DFT results

MACE-MPA-0 (machine-learned potential) predicts that Pd5Ru (#12) (uniaxial strain ∥ [100]: -0.8%) has an atomic volume of 15.0 Å3/atom.
r²SCAN gives MoBaSbO6 (#149) an atomic volume of 15.7 Å3/atom.